Ni4Pd3 [I4/mmm] by LDA -> magnetization M 0.47 Bohr magnetons per atom